DFT results

formula, functional, remark, thermodynamic threshold (T = 0 K) [eV]
electron-impact ion-pair formation from gas-phase IrS3 giving rearranged IrS2⁺ and S⁻, PBE0-D3(BJ)//ωB97X-D3(BJ), not checked against measurements; a ground state's spin is unsure, 10.70
gas-phase dissociative ionization e⁻ + GeCl3(OSiMe3) → GeCl3 + OSiMe3⁺ (rearranged) + 2 e⁻, B2GP-PLYP-D3(BJ)//ωB97X-D3(BJ), not checked against measurements, 10.46
the gas-phase dissociative ionization e⁻ + Si(NMe2)2(OiPr) → Si(NMe2)(OiPr)⁺ + NMe2 + 2 e⁻, r2SCAN-D4//ωB97X-D3(BJ), not checked against measurements, 9.50
gas-phase DEA reaction SnH2Cl2 + e⁻ → SnHCl2 + H⁻, ωB97M-V//ωB97X-D3(BJ), not checked against measurements, 2.27